{"formula": "Ru", "sg": "#225", "case": "relaxed (111)[11-2] shear, constant hydrostatic P = 4 GPa, stress and strain measured from the pressurized state", "xc": "r2SCAN meta-GGA", "length of the most stretched Ru–Ru bond at 0% shear strain [angstrom]": 2.666, "length of the most stretched Ru–Ru bond at 1.4% shear strain [angstrom]": 2.682, "length of the most stretched Ru–Ru bond at 3.5% shear strain [angstrom]": 2.707, "length of the most stretched Ru–Ru bond at 7% shear strain [angstrom]": 2.751}